DFT results

Within r2SCAN+rVV10, the band of the N-C stretch of CH2 bonded to C and N (mixed with the N-C stretch of CH3 bonded to N; the higher in wavenumber of 2 such; 3 modes per cell) at the reacting site after the step Si-H* + Hf(NEtMe)4 → Si-Hf(NEtMe)3* + HNEtMe on Si(100)-(2×1)-H phase with all dimers doubly occupied as H–Si–Si–H (1.2 nm² per periodic cell) (remark: the product may have lower forms) is found to have an intensity-weighted centroid of the harmonic frequencies of 1182 cm^-1.
Within r2SCAN+rVV10, the band of the scissor of CH2 bonded to C and Zn (one mode per cell) at the reacting site after the step O-SiMe3* + ZnEt2 → O-ZnEt* + SiMe3Et (earlier: SiMe3(NMe2) binds at O-H and loses NMe2 as HNMe2) on hydroxylated α-Al$_{2}$O$_{3}$(0001) slab bearing 15.3 bridging OH per square nanometer of surface (1.4 nm² per periodic cell) (remark: such values missed their lab check in r2SCAN+rVV10; the product may have lower forms) is found to have a harm. freq. of 1447 cm^-1.
Within DFT (PBEsol), the band of the antisymmetric C-H stretch of CH3 bonded to C (2 modes per cell) at the reacting site after the step Ru(EtCp)2 → C14H17Ru* + H* (Ru(EtCp)2 dissociates at a C-H bond of an ethyl's CH3) on Ir(111) (clean) (1.0 nm² per periodic cell) (remark: such values missed their lab check in r2SCAN+rVV10; the product may have lower forms) is found to have an intensity-weighted centroid of the harmonic frequencies of 3010 cm^-1.
Within DFT (PBEsol), the band of the antisymmetric Si-O stretch of O bonded to two Si and Y (one mode per cell) at the reacting site after the step Y-O-H* + HfCl4 → Y-O-HfCl3* + HCl (earlier: YCp3 binds at O-H and loses Cp as CpH, then H2O replaces the grafted group's Cp with OH, releasing CpH (twice)) on α-cristobalite SiO$_{2}$(101) surface with 4.9 single silanol groups per nm² (1.6 nm² per periodic cell) (remark: such values missed their lab check in r2SCAN+rVV10; another conformer than in r2SCAN+rVV10; one OH had gained or lost an atom beforehand, which the equation doesn't show; the product may have lower forms) is found to have a harm. freq. of 1006 cm^-1.